First-principles data

Compound & Symmetry & Method & Enthalpy of mixing ΔH_mix from the I4/mmm end members VSn and TaSn [meV atom⁻¹] \\
\hline
TaVSn2 & I4mm & RPA@r2SCAN & 15.55 \\